Simulation summary

- Zr(SO4)2 (zirconium(IV) sulfate) in Pnma, no. 62, (1 0 0)-oriented surface, top layer O (out of 3 O), then O, O, a half-occupied layer of S, 2 O (out of 3 O) and S: DFT (r2SCAN) vertical relaxation of surface oxygen (negative towards the centre of the slab) 0.26 Å
- rocksalt cerium antimonide, (1 0 0)-oriented surface, top layer CeSb, then CeSb: r2SCAN+rVV10 vertical relaxation of surface antimony (negative towards the centre of the slab) 0.04 Å, vertical relaxation of surface cerium (negative towards the centre of the slab) -0.08 Å
- SrGa2O4 (strontium gallate) in P21/c, no. 14, (1 0 -1)-oriented surface, top layer a half-occupied layer of Sr, then 2 O: DFT (r2SCAN) vertical relaxation of surface strontium (negative towards the centre of the slab) -0.29 Å
- PdBaSi2 in Pmmn, no. 59, (0 1 0)-oriented surface, top layer Si, then BaPd: DFT (r2SCAN) vertical relaxation of surface silicon (negative towards the centre of the slab) -0.30 Å
- B19 IrW, (0 0 1)-oriented surface, top layer Ir, then W: DFT (r2SCAN) vertical relaxation of surface iridium (negative towards the centre of the slab) -0.08 Å
- SnLa2O5 in Pnma, no. 62, (1 0 1)-oriented surface, top layer SnO2, then LaO2: DFT (r2SCAN) vertical relaxation of surface tin (negative towards the centre of the slab) -0.05 Å
- NiHoGe2 in Cmcm, no. 63, (0 1 0)-oriented surface, top layer Ge, then Ho: DFT (r2SCAN) vertical relaxation of surface germanium (negative towards the centre of the slab) -0.08 Å
- La3Cu in Cmcm, (021) surface, ending in La over LaCu: DFT (r2SCAN) vertical relaxation of surface lanthanum (negative towards the centre of the slab) -0.67 Å
- B2CS in I-42d, no. 122, (1 1 0)-oriented surface, top layer B, then CS: DFT (r2SCAN) vertical relaxation of surface boron (negative towards the centre of the slab) -0.38 Å
- BaPtO3 in P63mc, (21-30) surface, ending in O over O, Ba and O: DFT (r2SCAN) vertical relaxation of surface oxygen (negative towards the centre of the slab) -0.13 Å
- W5Ge3 in I4/mcm, no. 140, (1 0 1)-oriented surface, top layer W, then Ge: DFT (r2SCAN) vertical relaxation of surface tungsten (negative towards the centre of the slab) -0.54 Å
- cubic tin monophosphide, (1 0 0)-oriented surface, top layer SnP, then SnP: DFT (r2SCAN) vertical relaxation of surface tin (negative towards the centre of the slab) -0.07 Å, vertical relaxation of surface phosphorus (negative towards the centre of the slab) 0.08 Å
- NiAs-type titanium monoselenide, (10-11)-oriented surface, top layer a half-occupied layer of Ti, then Se: DFT (r2SCAN) vertical relaxation of surface titanium (negative towards the centre of the slab) -0.65 Å
- Ti6CN2 in P42/mnm, (110) surface, ending in 3 Ti over Ti6C2N4: DFT (r2SCAN) vertical relaxation of surface titanium (negative towards the centre of the slab) -0.13 Å
- Fe2Co3Ni2 in C2/m, (001) surface, ending in half a plane of Co over Fe: DFT (r2SCAN) vertical relaxation of surface cobalt (negative towards the centre of the slab) -0.22 Å
- TiSr2BaO5 in Immm, no. 71, (0 1 2)-oriented surface, top layer Sr, then BaTiO5: DFT (r2SCAN) vertical relaxation of surface strontium (negative towards the centre of the slab) -0.04 Å